{"compound": "CoCuAl2", "space_group": "P4/mmm, tetragonal", "method": "DFT-PBE", "DOS within ~0.2 eV of EF [states/eV per atom]": 0.484, "average Fermi velocity [10⁵ m/s]": 4.357}
{"compound": "WSiC2", "space_group": "P3m1, trigonal", "system": "(0001)-plane biaxial strain: -3%, cell clamped out of plane", "method": "DFT-PBE", "DOS within ~0.2 eV of EF [states/eV per atom]": 0.404, "E_strain [meV per atom]": 37.30, "average in-plane stress (tensile positive) [GPa]": -18.16}
{"compound": "NaLiGe2", "space_group": "Imm2, orthorhombic", "method": "DFT-PBE", "DOS within ~0.2 eV of EF [states/eV per atom]": 0.147}
{"compound": "cubic perovskite lanthanum titanium trioxide", "method": "AM05", "DOS within ~0.2 eV of EF [states/eV per atom]": 0.410}
{"compound": "Ti2NiCN2", "space_group": "P3m1, trigonal", "method": "DFT-PBE", "DOS within ~0.2 eV of EF [states/eV per atom]": 0.413}
{"compound": "K2AuFeH6", "space_group": "P4/mmm", "method": "DFT (r2SCAN)", "DOS within ~0.2 eV of EF [states/eV per atom]": 0.370, "spin polarization near the Fermi level [%]": -67.49, "highest spin moment of any atom [Bohr magnetons]": 2.228}
{"compound": "B2NSb", "space_group": "C2/m, monoclinic", "method": "rev-vdW-DF2", "DOS within ~0.2 eV of EF [states/eV per atom]": 0.101}
{"compound": "MnFeGe2", "space_group": "P21", "system": "+1.6% uniaxial strain along [100]", "method": "DFT (LDA)", "DOS within ~0.2 eV of EF [states/eV per atom]": 0.862, "spin polarization near the Fermi level [%]": -49.98, "highest spin moment of any atom [Bohr magnetons]": 1.871}
{"compound": "Ru2Ni", "space_group": "P4/nmm", "method": "DFT (LDA)", "DOS within ~0.2 eV of EF [states/eV per atom]": 1.283}
{"compound": "Ti2AlN MAX phase", "method": "DFT (r2SCAN)", "DOS within ~0.2 eV of EF [states/eV per atom]": 0.456}
{"compound": "AuAg7InPb", "space_group": "Pm, monoclinic", "method": "DFT (LDA)", "DOS within ~0.2 eV of EF [states/eV per atom]": 0.302}
{"compound": "HfZr3C2N2", "space_group": "Pmm2, orthorhombic", "system": "fixed HfTi3C2N2 cell", "method": "DFT-PBE", "DOS within ~0.2 eV of EF [states/eV per atom]": 0.170}